DFT results

- Li$_{5}$BiS$_{4}$ (P2/m, #10), temperature: 900, bands: hse06, carriers: electrons, doping: 19: perturbation theory (r²SCAN) electronic contribution to the dielectric constant as entered in AMSET 5.7
- BaCu$_{2}$GeS$_{4}$ (P3$_{1}$21, #152): perturbation theory (r²SCAN) electronic contribution to the dielectric constant as entered in AMSET 7.1